DFT results

1. rhombohedral ordered SnS₀.₅Se₀.₅ in R3m, cell parameters taken from Ge₂SSe: DFT-LDA density of states within about 0.2 eV of the Fermi energy 0.305 states/eV per atom, ⟨vF⟩ 6.531 10⁵ m/s